Simulation summary

Within LDA, a hexagonal titanium nickel germanide TiNi₆Ge₆(101̄1) slab in P6/mmm, No. 191 (film 11.3 angstroms in thickness) is found to have a net magnetic moment of 0.00 μB per atom.
The (110) surface plane of tetragonal RhCo₂Al₃ intermetallic in P4/mmm, No. 123 (film 4.1 angstroms in thickness) was studied in r2SCAN, where its net magnetic moment equals 0.45 μB per atom.